Simulation summary

Task: estimate the r²SCAN result for Nd<sub>4</sub>Si<sub>2</sub>O<sub>7</sub>Se<sub>3</sub> [#141].
Answer: Nd-projected mean phonon frequency 125 cm⁻¹, Si-projected mean phonon frequency 574 cm⁻¹, O-projected mean phonon frequency 475 cm⁻¹ and Se-projected mean phonon frequency 139 cm⁻¹

Q: What does r²SCAN give for LaCuOS [#129]?
A: The La-projected mean phonon frequency is 138 cm⁻¹, the Cu-projected mean phonon frequency is 86 cm⁻¹, the O-projected mean phonon frequency is 387 cm⁻¹ and the S-projected mean phonon frequency is 216 cm⁻¹.